Computed values

r2SCAN gives Na3U4O12 (Im-3) a volume per atom of 14.8 A^3/atom. r2SCAN gives CeMg3Pt2 (Pmc21, orthorhombic) a volume per atom of 20.6 A^3/atom.